r2SCAN+rVV10 run on Nb2Te9 [P-1] finished: nearest-neighbour Te–Te distance = 2.69 Å, minimum Nb–Te interatomic distance = 2.84 Å
DFT (r2SCAN) run on LaMg5Pd2 [#71] finished: minimum Mg–Pd interatomic distance = 2.68 Å, minimum La–Pd interatomic distance = 3.17 Å
DFT (r2SCAN) run on Zr2GeSb [#166] finished: minimum Zr–Ge interatomic distance = 2.72 Å, minimum Zr–Sb interatomic distance = 2.95 Å
r2SCAN+rVV10 run on C12H16FNO5 [#4] finished: minimum H–O interatomic distance = 0.97 Å, minimum H–N interatomic distance = 1.02 Å, minimum C–H interatomic distance = 1.08 Å, minimum C–F interatomic distance = 1.36 Å, minimum C–N interatomic distance = 1.38 Å, minimum C–O interatomic distance = 1.42 Å
DFT (r2SCAN) run on PbTiTaO6 [#163] finished: minimum Ti–O interatomic distance = 1.96 Å, minimum Ta–O interatomic distance = 1.98 Å, minimum Pb–O interatomic distance = 2.37 Å
DFT (r2SCAN) run on La3Co4Sn13 [Pm-3n] finished: minimum Co–Sn interatomic distance = 2.62 Å, nearest-neighbour Sn–Sn distance = 3.04 Å, minimum La–Sn interatomic distance = 3.34 Å
DFT (r2SCAN) run on ScMn6GaGe5 [#187] finished: minimum Mn–Ge interatomic distance = 2.50 Å, minimum Mn–Ga interatomic distance = 2.54 Å, nearest-neighbour Ge–Ge distance = 2.65 Å, minimum Sc–Ge interatomic distance = 2.76 Å
r2SCAN+rVV10 run on RbAcHgSe3 [#11] finished: minimum Hg–Se interatomic distance = 2.61 Å, minimum Ac–Se interatomic distance = 3.06 Å, minimum Rb–Se interatomic distance = 3.43 Å
DFT (r2SCAN) run on Sc4HfN4 [I4/m] finished: minimum Sc–N interatomic distance = 2.15 Å, minimum Hf–N interatomic distance = 2.22 Å
DFT (r2SCAN) run on Ca2Ag2Al [#12] finished: minimum Ag–Al interatomic distance = 2.62 Å, minimum Ca–Ag interatomic distance = 3.14 Å
r2SCAN+rVV10 run on La3Al2I2 [#12] finished: nearest-neighbour Al–Al distance = 2.57 Å, minimum La–Al interatomic distance = 3.17 Å, minimum La–I interatomic distance = 3.23 Å
DFT (r2SCAN) run on Ir2NbGa [I4/mmm] finished: minimum Ir–Ga interatomic distance = 2.74 Å, minimum Ir–Nb interatomic distance = 2.74 Å
r2SCAN+rVV10 run on Cs2CuI3Br [Immm] finished: minimum Cu–I interatomic distance = 2.70 Å, minimum Cu–Br interatomic distance = 2.81 Å, minimum Cs–Br interatomic distance = 3.70 Å
DFT (r2SCAN) run on Sc4CNS2 [#10] finished: minimum Sc–C interatomic distance = 2.30 Å, minimum Sc–N interatomic distance = 2.31 Å, minimum Sc–S interatomic distance = 2.60 Å
r2SCAN+rVV10 run on In2SiS3 [#2] finished: minimum Si–S interatomic distance = 2.09 Å, minimum In–S interatomic distance = 2.82 Å
r2SCAN+rVV10 run on Cs4TlCl6 [#148] finished: minimum Tl–Cl interatomic distance = 2.63 Å, minimum Cs–Cl interatomic distance = 3.36 Å